pristine (1̄11) facet of m-ZrO₂, I atom (in I3Ti; bonded to Ti, and to Zr of the surface) of reacted TiI4 (split into I3Ti (on O and Zr) and I (on Zr)), adsorption density 0.75 nm⁻²
functional: HSE06 ΔSCF on r2SCAN+rVV10 geometries
remark: not checked against measurements; other products may be lower
core-level I 3d5/2 binding-energy shift (relative to I bonded to Ti in gaseous titanium tetraiodide): -1.56 eV

bare Si0.5Ge0.5(100), with buckled dimers (p(2×2)), I atom (bonded to Si, and to Si of the surface) of intact adsorbed SiH2I2, coverage 0.82 per nm²
functional: r2SCAN ΔSCF on r2SCAN+rVV10 geometries
remark: not checked against measurements; one random arrangement of the alloy; at best metastable, as a reacted form is lower
EB(I 3d5/2) − EB(I 3d5/2, I bonded to Si in SiH₂I₂ gas): -0.74 eV
I 3d5/2 CLS in the initial-state approximation, relative to I bonded to Si in isolated SiH₂I₂ molecules: 1.47 eV
final-state component ΔE_final of the I 3d5/2 shift from I bonded to Si in SiH₂I₂ gas: -2.21 eV

clean (010) face of orthorhombic NiSi (Pnma, shortest axis b), I atom (bonded to Ti, and to Ni of the surface; one of 2 alike) of intact adsorbed TiI4, adsorption density 0.89 nm⁻²
functional: RPBE ΔSCF on r2SCAN+rVV10 geometries
remark: not checked against measurements; the thin slab distorts; the surface is metastable, as it has a lower form; partly dissociated, with a bond stretched by over 18%; at best metastable, as a reacted form is lower
core-level I 3d5/2 binding-energy shift (relative to I bonded to Ti in gaseous titanium tetraiodide, after adding the adsorbate-free surface's work function): -2.34 eV

bare monoclinic HfO2(-111), I atom (bonded to 2 Hf of the surface) of reacted SiI4 (split into I3Si (on Hf and O) and I (on Hf)), coverage 0.76 per nm²
functional: PBEsol ΔSCF on r2SCAN+rVV10 geometries
remark: not checked against measurements; other products may be lower
EB(I 3d5/2) − EB(I 3d5/2, I bonded to Si in SiI₄ gas): -2.47 eV

bare hexagonal La2O3(0001), I atom (in H2ISi; bonded to Si, and to La of the surface) of reacted SiH2I2 (split into H2ISi (on La and O) and I (on La)), coverage 0.83 per nm²
functional: r2SCAN ΔSCF on r2SCAN+rVV10 geometries
remark: not checked against measurements; other products may be lower; a little less sure, as it converged slowly
EB(I 3d5/2) − EB(I 3d5/2, I bonded to Si in SiH₂I₂ gas): -1.51 eV
final-state component ΔE_final of the I 3d5/2 shift from I bonded to Si in SiH₂I₂ gas: -1.02 eV